[rev-vdW-DF2] the reaction MoH2(EtCp)2* → MoH(EtCp)2* + H* on Mo(110) precovered with 9.1 H per nm², 1.75 nm² cell (remark: this method missed its lab check on clean surfaces' barriers; an adsorbate's ring lies on the surface, and has nearly left its metal): activation barrier from the adsorbed reactant = 0.24 eV
[PBEsol] zinc blende boron monophosphide, Cr_{B}, charge state -1 (remark: from a small supercell, whose images affect the defect strongly): distance from Cr to P (the 4 nearest P) = 2.12 Å, stretching force constant between Cr and P (the 4 nearest P) = 15.9 eV/Å²
[PBEsol] Sr- and Nb-codoped o-HfO₂ (Pca2₁), Sr at 3.12% and Nb at 6.25% of the cation sublattice, relaxed lattice parameters and positions (zero stress), one Hf₂₉Nb₂SrO₆₄ SQS, no configurational averaging (remark: not checked against measurements): calculated band gap (counting any defect levels) = 3.06 eV
[ωB97X-D3(BJ)] transition state of the gas-phase reaction Hf(N(CH3)2)3Cp + cyclo[CH2SiH2CH2SiH2] → Hf(CH2SiH2CH2SiH2(cyclo[CHCHCHCHCH]))(N(CH3)2)3, singlet path; second reactant: a molecular model of a carbosilane ring of two Si; surface modeled: a low-k organosilicate (remark: another of the model's groups binds in the highest saddle, which may lie too low): magnitude of the imaginary frequency = 131 cm-1, Hf-Si distance (additional bond between the two reactants) = 2.92 Å, Hf-Si Mayer bond order (additional bond between the two reactants) = 0.24, Hf-H distance (additional bond between the two reactants) = 2.25 Å, Hf-H Mayer bond order (additional bond between the two reactants) = 0.19, C-Si distance (additional bond between the two reactants) = 2.66 Å
[LDA] perovskite LaLuO3, (110) film at +2% biaxial strain, space group Pnma, pseudocubic axes a ≤ b, single domain at 0 K and fixed strain (remark: not checked against measurements): lowest principal static permittivity = 25.0, middle principal static permittivity = 28.3, highest principal static permittivity = 34.8
[LDA] lutetium-doped GaN, hexagonal BN-like polymorph with planarity enforced, 33.3% cation-site doping, εxx = εyy = +3% referred to the wurtzite phase's (0001) plane, one SQS realization, Ga₃₂Lu₁₆N₄₈ (remark: not checked against measurements): energy relative to the wurtzite film = 199.6 meV per formula unit
[r2SCAN] 3C-carborundum (space group F-43m, No. 216), Al_{Si}-Al_{Si} pair, lowest formation energy configuration for each q (remark: not checked against measurements): lowest principal value of the elastic dipole (positive if it expands the crystal) (charge -1, Fermi level at the valence band top) = 3.9 eV, middle principal value of the elastic dipole (positive if it expands the crystal) (charge -1, Fermi level at the valence band top) = 13.3 eV, highest principal value of the elastic dipole (positive if it expands the crystal) (charge -1, Fermi level at the valence band top) = 13.7 eV
[HISS] extra O atom at an interstitial site near the amorphous SiO₂/amorphous InGaZnO₄ interface, in the amorphous InGaZnO₄ layer, 5.7 Å away from interface 1, +2 state bound to 1 In + 1 O + 1 Zn, -2 state to 2 Ga + 1 In + 1 Zn (remark: one site in one model; includes a wider rearrangement of the stack; the defect moves or rebonds away from this site; not converged with the cell's size; its depth differs with its charge; the same calculation in HSE06 missed its lab check): effective correlation energy U (charge -1) = -1.26 eV
[r2SCAN on r2SCAN+rVV10 geometries] bare Cu(111), Br atom (in BrH2Si; bonded to Si, and to Cu of the surface) of reacted SiH2Br2 (split into BrH2Si (on Cu) and Br (on Cu)), coverage 1.14 per nm² (remark: other products may be lower): Bader charge of Br (ground state) = -0.62 e, Bader charge of Br (with the core hole, counting its charge) = -0.04 e, adsorbate's gain of Bader electrons with the core hole (which overstates the charge transfer) = 0.65
[r2SCAN+rVV10] pristine AlN(10-10), surface Al atom (bonded to 3 N, and to Xe of the adsorbate; 0.1 Å below the adsorbate-free surface's top heavy atom) beside reacted XeF2 (split into Xe (on Al) and 2 × F (on Al)), adsorbate coverage of 1.08 per nm² (remark: other products may be lower): shortest bond length Al-N = 1.77 Å, longest bond length Al-N = 1.85 Å, bond length Al-Xe (to the adsorbate) = 2.96 Å
[PBEsol] the (11-21)[1-100] symmetric tilt grain boundary in hcp Ti, pulled along its normal at 0 K with the lateral lattice held, 36-site bicrystal 5.1 Å across at its narrowest with boundaries 13 Å apart, 520 eV cutoff (remark: not checked against measurements; a lower structure of the boundary may exist; the cell's two boundaries interact): last normal stress before it first gives way = 18.4 GPa
[r2SCAN+rVV10 on r2SCAN geometries] bare amorphous InGaZnO4, one impact of a neutral 25 eV H atom, incident along the normal, aimed at a point 0.1 Å from the highest In atom, on a line that passes 1.69 Å from O at the top and 0.10 Å from In 1.2 Å below the top, slab at 0 K, at the moment of the greatest force on the projectile (remark: not checked against measurements; the pseudopotentials make the closest collision's repulsion too high; one trajectory, not a mean; a learned potential made the glass): potential energy (relative to the slab at rest and the projectile far away) = 24.61 eV